First-principles data

Al(CH3CH(CH2)CH3)Cp adsorbed on Al/Ni-terminated NiAl(110) by rev-vdW-DF2 -> minimum adsorbate–surface Al–Ni distance 2.45 Å, nearest-neighbor distance from adsorbate Al to surface Al 2.82 Å, longest Al-C bond length in the adsorbate 2.52 Å, maximum C-C bond length within the adsorbate 1.53 Å
AlH2(Me-amd)/Ni(111), Me-amd: N,N'-dimethylacetamidinate by rev-vdW-DF2 (remark: some starts fell apart, so it may be short-lived) -> minimum adsorbate–surface Al–Ni distance 2.22 Å, minimum adsorbate–surface N–Ni distance 2.00 Å, minimum adsorbate–surface H–Ni distance 1.56 Å, longest C-N bond length in the adsorbate 1.47 Å, C-C bond length of the adsorbed species 1.52 Å, adsorbate Al–N bond length 1.85 Å